{"formula": "vacancy-ordered double perovskite Rb2SnBr6", "sg": "Fm-3m", "xc": "hybrid DFT (HSE06)", "remark": "doubtful", "calculated widest gap near the Fermi level [eV]": 2.376}
{"formula": "Rh", "sg": "Fm-3m", "case": "(001) surface, 11.5 Å film", "xc": "WC", "remark": "doubtful: it includes the strain energy of another functional's geometry", "surface energy [J/m²]": 2.77}
{"formula": "chromium tantalum selenide (CrTaSe4)", "sg": "Pmn2_1", "case": "atomically thin sheet, 2-layer slab", "xc": "DFT (PBE)", "work function [eV]": 5.22}
{"formula": "Si2GeSn", "sg": "P3m1", "case": "boron dopant on a silicon site (B(Si)) (next to 1 Si and 3 Sn), 1/18 substitution", "xc": "DFT (r2SCAN)", "remark": "doubtful: it includes the strain energy of another functional's geometry", "substitution energy [eV]": 0.37}
{"formula": "Al2SeS", "sg": "P-6m2", "case": "neutral aluminum-on-sulfur antisite defect (Al(S)), 72-atom simulation cell, with respect to the elemental phases", "xc": "MACE-MPA-0+D3(BJ) (machine-learned potential)", "defect formation energy [eV]": 3.85}
{"formula": "SnLi2GeN2O2", "sg": "Pc", "xc": "DFT (PBE)", "remark": "doubtful: it includes the strain energy of another functional's geometry", "energy of mixing from LiSnNO and LiGeNO in the Pca21 structure [meV/atom]": 8.070}
{"formula": "Al4HfZrC5", "sg": "Cm", "xc": "RPBE", "density of states within about 0.4 eV of the Fermi level [states/eV per atom]": 0.155}
{"formula": "beryllium zinc cadmium telluride (BeZnCdTe3)", "sg": "Cc", "xc": "DFT (PBEsol)", "static permittivity": 10.9}
{"formula": "strontium zirconium titanium oxide (Sr2ZrTiO6)", "sg": "I4/m", "case": "(100) surface plane, 5.6 Å thin film", "xc": "PET-MAD-S 1.6+D3(BJ) (machine-learned potential)", "surface energy [J/m²]": 1.32}
{"formula": "Ge3C (11-20) surface", "sg": "P3m1", "case": "5.3 Å thin film", "xc": "DFT (PBE)", "density of states within about 0.2 eV of the Fermi level [states/eV per atom]": 0.563}
{"formula": "yttrium scandium indium nitride (YScInN3)", "case": "film with its surfaces parallel to the (010) planes, thickness ≈ 7 Å, indices referred to the ordered cell, Al substituted for the outermost Y", "xc": "DFT (PBE)", "ionization potential [eV]": 4.67}
{"formula": "intermetallic FePdSnPb3", "sg": "C2", "xc": "DFT (PBEsol)", "volume [Å³ per atom]": 21.6}
{"formula": "W2Se3Te", "sg": "P3m1", "case": "phosphorus dopant on a tellurium site (P(Te)), x_P = 11.1%", "xc": "DFT-LDA", "remark": "doubtful", "net spin moment of the cell [μB]": 0.001, "largest spin moment on one atom [μB]": 0.000}
{"formula": "CdSiP2", "case": "film with its surfaces parallel to the (11-20) planes, thickness ≈ 8 Å, indices referred to the ordered cell, Sb substituted for the outermost P", "xc": "DFT (PBEsol)", "ionization potential [eV]": 4.81}
{"formula": "intermetallic PdAu", "sg": "P2/m", "xc": "DFT (PBE)", "remark": "doubtful", "density of states within about 0.2 eV of the Fermi level [states/eV per atom]": 0.689}
{"formula": "VSi3C4", "sg": "P3m1", "case": "boron dopant on a carbon site (B(C)) (site 4 of 4), 1/16 substitution", "xc": "BLYP", "density of states within about 0.4 eV of the Fermi level [states/eV per atom]": 0.288, "spin polarisation near the Fermi level [%]": 19.13, "net spin moment of the cell [μB]": 2.286, "largest spin moment on one atom [μB]": 0.604}
{"formula": "Sc2Ge2Te5", "sg": "P-3m1", "case": "arsenic dopant on a tellurium site (As(Te)) (next to 6 Ge), 1/20 substitution", "xc": "rev-vdW-DF2", "lattice constant a [Å]": 4.138, "mean distance from the doped site to its 6 nearest neighbours [Å]": 2.761, "change in volume per atom [%]": -1.853}
{"formula": "D022 ZrAl3", "sg": "I4/mmm", "case": "Ga substituting for Al (site 2 of 2), 1 in 27", "xc": "DFT (PBE)", "substitution energy [eV]": 0.02}
{"formula": "B20 CoSi", "case": "nickel dopant on a cobalt site (Ni(Co)), 1/16 substitution", "xc": "MACE-MPA-0 (machine-learned potential)", "substitution energy [eV]": 0.23}
{"formula": "intermetallic HfTi2Fe", "sg": "P4/mmm", "xc": "DFT-LDA", "elastic Debye temperature [K]": 342.8}
{"formula": "tungsten rhenium cobalt phosphide (WReCo2P2)", "sg": "Pmn2_1", "xc": "DFT (PBE)", "calculated band gap [eV]": 0.00}
{"formula": "Sc2AsPO8", "sg": "I-4m2", "xc": "DFT (PBEsol)", "static permittivity": 13.0}
{"formula": "indium aluminum nitride (In2AlN3)", "sg": "Cm", "case": "neutral nitrogen monovacancy (V(N)) (site 4 of 6), 24-atom simulation cell, with respect to the elemental phases", "xc": "r2SCAN+D4", "remark": "doubtful: it includes the strain energy of another functional's geometry", "defect formation energy [eV]": 1.83}
{"formula": "Ge2N2O (110) surface", "sg": "Imm2", "case": "11.8 Å thin film", "xc": "HSE06@PBE", "calculated band gap [eV]": 2.91}